Computed values

Nb2TiVSe8 in C2/m
functional: PET-OMat-S (machine-learned potential)
ΔH_f: -0.73 eV atom⁻¹